According to PBEsol, Si: the Si(001) surface with 1 F added and 3 Si removed, structure 58c19a has an E − E_start of -0.57 eV.